When a sheet of SnGeSe4 (+2.4% biaxial strain in its plane) is calculated with PBEsol (remark: without LO-TO splitting), the highest zone-center phonon is 273 cm⁻¹. When Fe2Pd (I4/mmm) is calculated with r2SCAN, the density of states within about 0.2 eV of the Fermi level is 0.798 states/eV per atom, the mean Fermi velocity is 3.673 10⁵ m/s, the spin polarisation near the Fermi level is -64.66 % and the largest spin moment on one atom is 3.003 μB. We ran HSE06 on ordered Si0.5Ge0.5C (P-6m2) (-2.25% biaxial strain in the (10-10) plane) and found that its calculated smallest direct gap is 2.168 eV. When ordered Mg0.75Zn0.25O (P4/mmm) is calculated with HSE06, the calculated smallest direct gap is 5.312 eV. When MnFe2Pt4Ni5 (Pmmm) is calculated with SevenNet-l3i5 (machine-learned potential), the volume is 13.0 Å³ per atom. We ran PBEsol on Cd2ZnSeTe2 (P3m1) (-1.6% biaxial strain in the (10-10) plane) and found that its energy relative to the unstrained cell is 3.789 meV/atom and its mean in-plane stress, positive in tension is -1.175 GPa. We ran GLLB-SC on ordered Ge0.25Si0.75O2 (Cmmm) and found that its electron effective mass is 0.47 electron masses. When ordered In0.5Ga0.5S0.5Se0.5 (P3m1) (+2.4% biaxial strain in the (0001) plane) is calculated with PBE+D3(BJ), the volume is 26.0 Å³ per atom.